Simulation summary

Ni7Si2Sb in I4/mmm
functional: r²SCAN
ρ × λ (worst axis): 13.0 ×10⁻¹⁶ Ω m²

Sc2SbS in #62
functional: r²SCAN
ρ × λ (worst axis): 78.6 ×10⁻¹⁶ Ω m²